Simulation summary

Crystal & System & Method & Remark & Change in conduction band offset at the top electrode relative to the stoichiometric interface [eV] \\
\hline
a shorted capacitor of polar (Pca21) Hf0.5Zr0.5O2 (111) between Ru(0001) electrodes & 6 cation planes thick, ordered alloy, hcp Ru strained to fit the film, abrupt single-domain model, polarization counted from cubic fluorite, with 1/4 O added for each outermost cation at its top interface, polarized away from the top interface & TASK on r2SCAN+rVV10 geometries & not checked against measurements & 0.07 \\
a shorted capacitor of wurtzite Al0.67Sc0.33N (0001) between Pt(111) electrodes & 8 cation planes thick, ordered alloy with zigzag chains of the rarer cation, fcc Pt strained to fit the film, abrupt single-domain model, with Si in place of all the outermost cations at its top interface, polarized toward the top interface & PBEsol on r2SCAN+rVV10 geometries & not checked against measurements; an electrode reconstructed & 0.21 \\
polar Pca2_1 Hf₀.₅Zr₀.₅O₂(001) slab between the (110) faces of two tungsten electrodes shorted together & 8 cation planes thick, ordered alloy, bcc W strained to fit the film, abrupt single-domain model, polarization counted from cubic fluorite, with 1 O removed for each outermost cation at its top interface, polarized toward the top interface & r2SCAN+rVV10 & not checked against measurements & -1.43 \\
tetragonal (P4mm) PbTiO₃(001) sandwiched between short-circuited Pt(001) electrodes & 17 cation planes thick, ending in PbO, fcc Pt strained to fit the film, abrupt single-domain model, with Ca in place of all the outermost cations at its top interface, polarized toward the top interface & TASK on r2SCAN+rVV10 geometries & not checked against measurements; carriers spilled into the film in r2SCAN+rVV10, so barriers and fields reflect a pinned band edge, not the interface & -1.46 \\
(0001)-oriented wurtzite Al₀.₆₇Sc₀.₃₃N between shorted (111)-oriented aluminum electrodes & 8 cation planes thick, ordered alloy with zigzag chains of the rarer cation, fcc Al strained to fit the film, abrupt single-domain model, with 2/3 N added for each outermost cation at its top interface, polarized away from the top interface & RPBE on r2SCAN+rVV10 geometries & not checked against measurements; an electrode reconstructed; an electrode reconstructed in the reference capacitor & 0.00 \\
polar Pca2_1 Hf₀.₅Zr₀.₅O₂(001) slab between the (110) faces of two molybdenum electrodes shorted together & 8 cation planes thick, ordered alloy, bcc Mo strained to fit the film, abrupt single-domain model, polarization counted from cubic fluorite, with 1/2 O removed for each outermost cation at its top interface, polarized toward the top interface & RPBE on r2SCAN+rVV10 geometries & not checked against measurements & -0.40 \\
tetragonal BaTiO₃(001) film (space group P4mm) between two short-circuited RuO₂-terminated SrRuO₃(001) electrodes & 17 cation planes thick, ending in BaO, cubic perovskite SrRuO3 strained to fit the film, abrupt single-domain model, with Pb in place of all the outermost cations at its top interface, polarized toward the top interface & LDA on r2SCAN+rVV10 geometries & not checked against measurements; sensitive to spin; a band edge may be pinned at the Fermi level; sensitive to spin in the reference capacitor & 0.04 \\
(0001)-oriented wurtzite Al₀.₆₇Sc₀.₃₃N between shorted (110)-oriented molybdenum electrodes & 8 cation planes thick, ordered alloy with zigzag chains of the rarer cation, bcc Mo strained to fit the film, abrupt single-domain model, with 1 N added for each outermost cation at its top interface, polarized away from the top interface & PBEsol on r2SCAN+rVV10 geometries & not checked against measurements; an electrode reconstructed & 0.97 \\
tetragonal PbTiO₃(001) film (space group P4mm) between two short-circuited RuO₂-terminated SrRuO₃(001) electrodes & 17 cation planes thick, ending in PbO, cubic perovskite SrRuO3 strained to fit the film, abrupt single-domain model, with Ba in place of all the outermost cations at its top interface, polarized toward the top interface & RPBE on r2SCAN+rVV10 geometries & not checked against measurements; carriers spilled into the film in r2SCAN+rVV10, so barriers and fields reflect a pinned band edge, not the interface; a band edge is near the Fermi level in r2SCAN+rVV10, so carriers may spill into the film in the reference capacitor & -0.18 \\
short-circuited TiN(111)/Al₀.₆₇Sc₀.₃₃N(0001)/TiN(111) capacitor with a wurtzite film and Ti-terminated electrodes & 8 cation planes thick, ordered alloy with zigzag chains of the rarer cation, rock-salt TiN strained to fit the film, single domain, with 1/3 N added for each outermost cation at its top interface, polarized away from the top interface & PBEsol on r2SCAN+rVV10 geometries & not checked against measurements; the electrode is strained by up to 5.6%; an interface reacted; carriers spilled into the film in r2SCAN+rVV10, so barriers and fields reflect a pinned band edge, not the interface & -0.98 \\
TiN/o-Hf₀.₅Zr₀.₅O₂/TiN stack in short circuit ((001)-oriented Pca2_1 film, Ti-terminated (111) electrodes) & 8 cation planes thick, ordered alloy, rock-salt TiN strained to fit the film, abrupt single-domain model, polarization counted from cubic fluorite, with 1 O added for each outermost cation at its top interface, polarized away from the top interface & PBEsol on r2SCAN+rVV10 geometries & not checked against measurements; the film became distorted at an interface; the reference film became distorted at an interface & 0.56 \\